{"compound": "Pd₅InGe", "space_group": "P4/mmm", "system": "neutral V_Ge defect, 28-atom cell, from the pure elements", "method": "optB88-vdW", "remark": "doubtful: it includes the strain energy of another functional's geometry", "formation energy [eV]": 2.71}
{"compound": "Fe₅GaAl₂", "space_group": "I4/mmm", "system": "neutral V_Fe defect (next to 8 Fe), 32-atom cell, from the pure elements", "method": "r²SCAN", "remark": "doubtful: it relaxed to a cell whose proportions differ from the given one's by over 8%", "formation energy [eV]": 2.09}
{"compound": "YTe2", "space_group": "P4/nmm", "system": "neutral N interstitial, 24-atom cell, Y-rich", "method": "PET-OMAD-S (machine-learned potential)", "formation energy [eV]": 3.05}
{"compound": "PdF2-type CoF₂", "system": "neutral V_Co defect, 24-atom cell, F-rich", "method": "r²SCAN", "remark": "not the ground state; doubtful: the run may have ended in a false, metastable or unconverged electronic or spin state", "formation energy [eV]": -6.32}